Computed values

[detailed balance with unit sticking on RPBE//rev-vdW-DF2] iodine adatom on the (110) face of RhAl with both aluminum and rhodium in the terminating layer (remark: the same calculation in rev-vdW-DF2 missed its lab check on binding energies): log10 of the rate constant for desorption in s⁻¹ at 200 °C = -12.6, log10 of the rate constant for desorption in s⁻¹ at 300 °C = -8.0, log10 of the rate constant for desorption in s⁻¹ at 400 °C = -4.7
[ωB97M-V//PBE0-D3(BJ)] gas-phase reaction SiH3CH2CHCH2 → CH2CHCH2 + SiH3: ΔH_rxn at 298 K = 304.7 kJ mol⁻¹